compound & symmetry & system & method & remark & result \\
\hline
bixbyite yttrium oxide & - & $\mathrm{Ni_{Y}}$, on the Y site with 6 O neighbours at a mean 2.28 Å, net spin 1 μB at charge +2 and 0 μB at charge +1, in a metastable form at charge +2 & HISS & the same atoms are lower as another defect; such values missed their lab check & relaxation energy (charge +2, from the geometry of charge +1) 0.94 eV; Huang Rhys factor (charge +2, from the geometry of charge +1) 26; effective phonon energy (charge +2, along the +2/+1 configuration coordinate) 30 meV; relaxation energy (charge +1, from the geometry of charge +2) 1.26 eV; Huang Rhys factor (charge +1, from the geometry of charge +2) 33; effective phonon energy (charge +1, along the +2/+1 configuration coordinate) 33 meV \\
monoclinic gallium oxide & - & vanadium-for-gallium substitution, on the Ga site with 4 O neighbours at a mean 1.84 Å, net spin 0 μB at charge +2 and 1 μB at charge +1, in a metastable form at charge +1 & HSE & such values missed their lab check & relaxation energy (charge +2, from the geometry of charge +1) 1.27 eV; Huang Rhys factor (charge +2, from the geometry of charge +1) 25; effective phonon energy (charge +2, along the +2/+1 configuration coordinate) 45 meV; relaxation energy (charge +1, from the geometry of charge +2) 1.33 eV; Huang Rhys factor (charge +1, from the geometry of charge +2) 26; effective phonon energy (charge +1, along the +2/+1 configuration coordinate) 46 meV \\
ZB gallium arsenide & - & $\mathrm{Pd_{Ga}}$, net spin 2 μB at charge +1 and 3 μB at charge 0 & HSE & the spin is unsure; such values missed their lab check & relaxation energy (charge +1, from the geometry of charge 0) 0.07 eV; Huang Rhys factor (charge +1, from the geometry of charge 0) 4.9; effective phonon energy (charge +1, along the +1/0 configuration coordinate) 12 meV; relaxation energy (charge 0, from the geometry of charge +1) 0.08 eV; Huang Rhys factor (charge 0, from the geometry of charge +1) 5.5; effective phonon energy (charge 0, along the +1/0 configuration coordinate) 14 meV \\
monoclinic hafnium oxide & - & ($\mathrm{O_{i}}$ + $\mathrm{H_{i}}$) complex, net spin 1 μB at charge +2 and 0 μB at charge +1, in a metastable form at charge +1 & r²SCAN & the pair isn't bound at some charges; one charge is only metastable; such values missed their lab check & relaxation energy (charge +1, from the geometry of charge +2) 1.49 eV \\
wurtzite AlN & P63mc & B on Al's site next to interstitial H, net spin 1 μB at charge 0 and 0 μB at charge -1, in a metastable form at charge 0 & HSE & one charge is never the lowest (negative U); such values missed their lab check & relaxation energy (charge 0, from the geometry of charge -1) 0.82 eV; Huang Rhys factor (charge 0, from the geometry of charge -1) 12; effective phonon energy (charge 0, along the 0/-1 configuration coordinate) 59 meV; relaxation energy (charge -1, from the geometry of charge 0) 0.86 eV; Huang Rhys factor (charge -1, from the geometry of charge 0) 12; effective phonon energy (charge -1, along the 0/-1 configuration coordinate) 63 meV \\
alpha-alumina & - & $\mathrm{Na_{Al}}$, net spin 2 μB at charge 0 and 1 μB at charge -1 & HSE & such values missed their lab check & relaxation energy (charge 0, from the geometry of charge -1) 1.05 eV; Huang Rhys factor (charge 0, from the geometry of charge -1) 15; effective phonon energy (charge 0, along the 0/-1 configuration coordinate) 59 meV; relaxation energy (charge -1, from the geometry of charge 0) 1.37 eV; Huang Rhys factor (charge -1, from the geometry of charge 0) 18; effective phonon energy (charge -1, along the 0/-1 configuration coordinate) 67 meV \\
diamond cubic silicon & Fd$\bar{3}$m, #227 & ($\mathrm{F_{i}}$ + $\mathrm{As_{Si}}$) complex, net spin 0 μB at charge +2 and 1 μB at charge +1 & HSE & one charge is never the lowest (negative U); the pair isn't bound at some charges; such values missed their lab check & relaxation energy (charge +2, from the geometry of charge +1) 0.25 eV; Huang Rhys factor (charge +2, from the geometry of charge +1) 8.8; effective phonon energy (charge +2, along the +2/+1 configuration coordinate) 28 meV; relaxation energy (charge +1, from the geometry of charge +2) 0.11 eV; Huang Rhys factor (charge +1, from the geometry of charge +2) 6.5; effective phonon energy (charge +1, along the +2/+1 configuration coordinate) 18 meV \\
cubic aluminum arsenide & - & $\mathrm{O_{As}}$, net spin 1 μB at charge 0 and 0 μB at charge -1 & r²SCAN & such values missed their lab check & relaxation energy (charge 0, from the geometry of charge -1) 0.86 eV; relaxation energy (charge -1, from the geometry of charge 0) 0.64 eV \\
4H-silicon carbide & - & ($\mathrm{F_{i}}$ + $\mathrm{Si_{C}}$) complex, on the quasi-cubic site of C, net spin 0 μB at charge +3 and 1 μB at charge +2 & DD-r2SCAN & one charge is never the lowest (negative U); such values missed their lab check & relaxation energy (charge +3, from the geometry of charge +2) 1.52 eV; Huang Rhys factor (charge +3, from the geometry of charge +2) 31; effective phonon energy (charge +3, along the +3/+2 configuration coordinate) 47 meV; effective phonon energy (charge +2, along the +3/+2 configuration coordinate) 39 meV \\
HZO (HfZrO$_4$) & Pc, #7 & $\mathrm{S_{O}}$, on the O site with 2 Hf + 1 Zr neighbours at a mean 2.11 Å, net spin 0 μB at charge +4 and 1 μB at charge +3, in a metastable form at charge +4 & r²SCAN & it has rearranged away from the named sites; one charge is never the lowest (negative U); from an extrapolated curve; such values missed their lab check & relaxation energy (charge +4, from the geometry of charge +3) 1.92 eV; Huang Rhys factor (charge +4, from the geometry of charge +3) 39 \\
rutile GeO2 & P42/mnm & Mo on Ge's site, net spin 0 μB at charge +2 and 1 μB at charge +1 & DD-r2SCAN & such values missed their lab check & relaxation energy (charge +2, from the geometry of charge +1) 0.91 eV; Huang Rhys factor (charge +2, from the geometry of charge +1) 21; effective phonon energy (charge +2, along the +2/+1 configuration coordinate) 34 meV; relaxation energy (charge +1, from the geometry of charge +2) 1.14 eV; Huang Rhys factor (charge +1, from the geometry of charge +2) 27; effective phonon energy (charge +1, along the +2/+1 configuration coordinate) 36 meV \\
zinc-blende GaSb & F-43m & vacancy of Ga, net spin 2 μB at charge -1 and 1 μB at charge -2 & HSE & the spin is unsure; such values missed their lab check & relaxation energy (charge -1, from the geometry of charge -2) 0.06 eV; Huang Rhys factor (charge -1, from the geometry of charge -2) 6.1; effective phonon energy (charge -1, along the -1/-2 configuration coordinate) 9 meV; relaxation energy (charge -2, from the geometry of charge -1) 0.08 eV; Huang Rhys factor (charge -2, from the geometry of charge -1) 7.3; effective phonon energy (charge -2, along the -1/-2 configuration coordinate) 10 meV \\
bixbyite indium oxide & - & ($\mathrm{O_{i}}$ + $\mathrm{H_{i}}$) complex, net spin 1 μB at charge +2 and 0 μB at charge +1, in a metastable form at charge +1 & r²SCAN & the pair isn't bound at some charges; from an extrapolated curve; such values missed their lab check & relaxation energy (charge +2, from the geometry of charge +1) 0.74 eV; Huang Rhys factor (charge +2, from the geometry of charge +1) 20 \\
B1 magnesium oxide & - & $\mathrm{Pt_{Mg}}$, net spin 1 μB at charge -1 and 0 μB at charge -2 & HISS & such values missed their lab check & relaxation energy (charge -1, from the geometry of charge -2) 2.54 eV; relaxation energy (charge -2, from the geometry of charge -1) 2.17 eV \\
wurtzite gallium nitride & P6$_3$mc, #186 & ($\mathrm{Mn_{Ga}}$ + $\mathrm{F_{N}}$) complex, net spin 4 μB at charge 0 and 5 μB at charge -1 & DD-r2SCAN & one charge is never the lowest (negative U); may be a broken-symmetry spin state; it has rearranged away from the named sites; such values missed their lab check & relaxation energy (charge 0, from the geometry of charge -1) 1.32 eV; Huang Rhys factor (charge 0, from the geometry of charge -1) 61; effective phonon energy (charge 0, along the 0/-1 configuration coordinate) 20 meV; effective phonon energy (charge -1, along the 0/-1 configuration coordinate) 22 meV; emission width at 0 K (hole capture at charge -1) 0.43 eV \\
wurtzite zinc oxide & - & $\mathrm{Ru_{Zn}}$, net spin 5 μB at charge +1 and 4 μB at charge 0 & HISS & such values missed their lab check & relaxation energy (charge +1, from the geometry of charge 0) 0.90 eV; Huang Rhys factor (charge +1, from the geometry of charge 0) 15; effective phonon energy (charge +1, along the +1/0 configuration coordinate) 55 meV; relaxation energy (charge 0, from the geometry of charge +1) 0.90 eV; Huang Rhys factor (charge 0, from the geometry of charge +1) 16; effective phonon energy (charge 0, along the +1/0 configuration coordinate) 51 meV \\
rutile titanium dioxide & P4$_2$/mnm, #136 & $\mathrm{Au_{Ti}}$, net spin 1 μB at charge -2 and 0 μB at charge -3, in a metastable form at charge -2 & DD-r2SCAN & depends on the cell's size; a lower state was found; such values missed their lab check & relaxation energy (charge -2, from the geometry of charge -3) 0.71 eV; Huang Rhys factor (charge -2, from the geometry of charge -3) 15; effective phonon energy (charge -2, along the -2/-3 configuration coordinate) 37 meV; relaxation energy (charge -3, from the geometry of charge -2) 0.64 eV; Huang Rhys factor (charge -3, from the geometry of charge -2) 15; effective phonon energy (charge -3, along the -2/-3 configuration coordinate) 30 meV \\
zinc-blende indium phosphide & F$\bar{4}$3m, #216 & $\mathrm{In_{P}}$, net spin 2 μB at charge 0 and 1 μB at charge -1 & HSE & such values missed their lab check & relaxation energy (charge 0, from the geometry of charge -1) 0.24 eV; Huang Rhys factor (charge 0, from the geometry of charge -1) 17; effective phonon energy (charge 0, along the 0/-1 configuration coordinate) 13 meV; relaxation energy (charge -1, from the geometry of charge 0) 0.26 eV; Huang Rhys factor (charge -1, from the geometry of charge 0) 17; effective phonon energy (charge -1, along the 0/-1 configuration coordinate) 14 meV \\
zinc-blende gallium phosphide & - & $\mathrm{Pd_{Ga}}$, net spin 2 μB at charge -1 and 1 μB at charge -2 & DD-r2SCAN & the spin is unsure; such values missed their lab check & relaxation energy (charge -1, from the geometry of charge -2) 0.18 eV; Huang Rhys factor (charge -1, from the geometry of charge -2) 10; effective phonon energy (charge -1, along the -1/-2 configuration coordinate) 16 meV; relaxation energy (charge -2, from the geometry of charge -1) 0.17 eV; Huang Rhys factor (charge -2, from the geometry of charge -1) 9.7; effective phonon energy (charge -2, along the -1/-2 configuration coordinate) 16 meV \\
cubic diamond (carbon) & - & ($\mathrm{Mg_{C}}$ + $\mathrm{Ge_{C}}$) complex, net spin 0 μB at charge 0 and 1 μB at charge -1 & HISS & it has rearranged away from the named sites; such values missed their lab check & relaxation energy (charge 0, from the geometry of charge -1) 1.68 eV; Huang Rhys factor (charge 0, from the geometry of charge -1) 22; effective phonon energy (charge 0, along the 0/-1 configuration coordinate) 77 meV; relaxation energy (charge -1, from the geometry of charge 0) 0.65 eV; Huang Rhys factor (charge -1, from the geometry of charge 0) 9.5; effective phonon energy (charge -1, along the 0/-1 configuration coordinate) 69 meV \\
A-type lanthanum oxide & - & $\mathrm{O_{i}}$, net spin 0 μB at charge 0 and 1 μB at charge -1, in a metastable form at charge -1 & HSE & one charge is never the lowest (negative U); such values missed their lab check & relaxation energy (charge 0, from the geometry of charge -1) 1.02 eV; Huang Rhys factor (charge 0, from the geometry of charge -1) 30; effective phonon energy (charge 0, along the 0/-1 configuration coordinate) 28 meV; effective phonon energy (charge -1, along the 0/-1 configuration coordinate) 26 meV \\
monoclinic IGZO (InGaZnO$_4$) & P2/m, #10 & ($\mathrm{V_{Ga}}$ + $\mathrm{Zn_{Ga}}$) complex, with its cations ordered, net spin 2 μB at charge 0 and 1 μB at charge -1 & HSE & such values missed their lab check & relaxation energy (charge 0, from the geometry of charge -1) 1.32 eV; relaxation energy (charge -1, from the geometry of charge 0) 1.76 eV \\
cubic Sc2O3 & Ia-3 & vacancy of Sc, on the Sc site with 6 O neighbours at a mean 2.12 Å, net spin 1 μB at charge +2 and 0 μB at charge +1 & r²SCAN & the same atoms are lower as another defect; the spin is unsure; may be a broken-symmetry spin state; from an extrapolated curve; such values missed their lab check & relaxation energy (charge +2, from the geometry of charge +1) 0.70 eV; Huang Rhys factor (charge +2, from the geometry of charge +1) 15 \\
zinc-blende SiGe & - & ($\mathrm{O_{i}}$ + $\mathrm{V_{Si}}$) complex, an ordered alloy, net spin 1 μB at charge -1 and 0 μB at charge -2 & HISS & the same atoms are lower as another defect; such values missed their lab check & relaxation energy (charge -1, from the geometry of charge -2) 0.17 eV; Huang Rhys factor (charge -1, from the geometry of charge -2) 10; effective phonon energy (charge -1, along the -1/-2 configuration coordinate) 16 meV; relaxation energy (charge -2, from the geometry of charge -1) 0.16 eV; Huang Rhys factor (charge -2, from the geometry of charge -1) 10; effective phonon energy (charge -2, along the -1/-2 configuration coordinate) 16 meV \\